Calculated properties

Calculations on SnWO5 [I4mm, no. 107] with LDA yield an average volume per atom of 19 Å^3/atom. With PBEsol, we obtain for Sc2YGaSiO8 [Cm, no. 8] an average volume per atom of 12 Å^3/atom.